Simulation summary

At the DFT-HSE06 level, Sr6AlGaO2 in I4/mmm shows a calculated bandgap energy of 0.00 eV.

At the DFT-HSE06 level, NbTiSnS6 in P3m1 shows a calculated bandgap energy of 0.00 eV.